{"compound": "BeZn3S3Se", "space_group": "Cm", "method": "SevenNet-l3i5 (machine-learned potential)", "volume [Å³ per atom]": 19.7}
{"compound": "hexagonal InGaSe₂", "space_group": "P6₃mc, no. 186", "system": "two-dimensional (2D) nanosheet, 2-layer", "method": "PBE+D3(BJ)", "remark": "doubtful", "electron affinity [eV]": 4.32}
{"compound": "rock-salt AgCl", "space_group": "Fm3̄m, no. 225", "system": "(001)-oriented surface, 16.3 Å slab", "method": "PBE0@PBE", "electron affinity [eV]": 3.81, "lab value": "AgCl (Fm-3m): electron affinity 3 eV"}
{"compound": "Li2NbBiO6", "space_group": "R-3", "system": "(11-20) surface, 10.4 Å film", "method": "HSE06@PBE", "ionization potential [eV]": 8.40}